Calculated properties

Cd2ZnSTe2 (space group P3m1) was studied in GGA-PBEsol, where its cell parameter a equals 4.332 Å and its lattice constant c equals 10.65 Å.
Cd substituting for Li in LiSiNO (space group Pca21) (1 in 8) was studied in GGA-PBE, where its largest local spin magnetic moment μ_spin equals 0.089 μ_B.
Within GGA-PBE, ScTaPb3Ge (space group C2) is found to have a V/N of 23.2 Å3/atom.
Neutral antisite hafnium on the zirconium sublattice in hafnium zirconium selenide (Hf2ZrSe6) (space group #164) (36 atoms/cell) was studied in HSE06@PBE, where its theoretical widest gap in the density of states around EF equals 0.925 eV and its theoretical ε(lowest unoccupied) − ε(highest occupied) equals 0.925 eV.
Within vdW-DF2, a 2D sheet of rhombohedral BN (4-layer-thick film) is found to have an energy of cleavage of 0.45 J/m2.
indium gallium aluminum arsenide (InGaAlAs3) (space group #44) was studied in GGA-PBEsol, where its enthalpy of formation equals -0.30 eV per atom.
Within PBE+D3(BJ), BiSbSeTe2 (space group #160) is found to have a single-crystal elastic constant C44 of 31.61 GPa and a Poisson's ratio (Voigt–Reuss–Hill average) of 0.240.
Substitutional antimony on the tellurium site (next to 3 Mo) in niobium molybdenum telluride (NbMoTe4) (space group #187) (biaxial ε∥ = +2.4% on (0001), 25% Sb) was studied in DFT-LDA (remark: doubtful), where its DOS within ~0.4 eV of EF equals 0.842 states/eV per atom.